Calculated properties

ZrNbN₂ (space group Pbcm, No. 57) / r²SCAN / Zr 4d PDOS per atom integrated over occupied states: 2.5 / barycentre of the filled part of the Zr 4d band referenced to the Fermi energy: -4.02 eV / Nb 4d PDOS per atom integrated over occupied states: 3.5 / barycentre of the filled part of the Nb 4d band referenced to the Fermi energy: -3.79 eV / N 2p PDOS per atom integrated over occupied states: 4.1 / barycentre of the filled part of the N 2p band referenced to the Fermi energy: -5.23 eV
CsInO₂ (space group I-42d, No. 122) / r²SCAN / O 2p PDOS per atom integrated over occupied states: 5.1 / centroid of the occupied O 2p PDOS (E_VBM = 0): -1.11 eV
LiInAl₂Cl₈ (space group P-3m1, No. 164) / r2SCAN+rVV10 / In 5s PDOS per atom integrated over occupied states: 2.0 / centroid of the occupied In 5s PDOS (E_VBM = 0): -1.37 eV / In 5p PDOS per atom integrated over occupied states: 0.6 / Al 3p PDOS per atom integrated over occupied states: 1.4 / Cl 3p PDOS per atom integrated over occupied states: 5.5 / centroid of the occupied Cl 3p PDOS (E_VBM = 0): -2.38 eV
GeSb (space group C2/m, No. 12) / r2SCAN+rVV10 / Ge 4s PDOS per atom integrated over occupied states: 1.4 / centroid of the occupied Ge 4s PDOS (E_VBM = 0): -9.28 eV / Ge 4p PDOS per atom integrated over occupied states: 2.7 / centroid of the occupied Ge 4p PDOS (E_VBM = 0): -4.00 eV / Sb 5s PDOS per atom integrated over occupied states: 1.7 / centroid of the occupied Sb 5s PDOS (E_VBM = 0): -9.34 eV